{"compound": "ferroelectric LiTaO3", "space_group": "#161", "system": "substitutional Hf on the Ta site (Hf_Ta), 1 of 8 replaced", "method": "DFT (PBE)", "a [Å]": 5.206, "c [Å]": 14.00, "average bond length at the dopant site (6 nearest neighbors) [Å]": 2.076, "atomic volume change ΔΩ/Ω0 [%]": 1.040}
{"compound": "ε-Ti2N", "space_group": "P42/mnm", "system": "(001) surface, 4.5 Å film", "method": "DFT (PBEsol)", "workfunction [eV]": 3.53}
{"compound": "In1 N3 Sc1 Y1", "space_group": "#44", "method": "DFT-LDA", "calculated largest eigenvalue gap in the neighborhood of the Fermi level [eV]": 1.077, "calculated electronic gap between occupied and empty levels [eV]": 1.077}
{"compound": "B3 C3 Li1", "space_group": "#38", "system": "substitutional Cl on the C site (Cl_C) (next to 2 B and 1 C), 1 of 12 replaced", "method": "PBE+D3(BJ)", "density of electronic states g(E) within roughly 0.4 eV on either side of the Fermi level [states/eV per atom]": 0.248}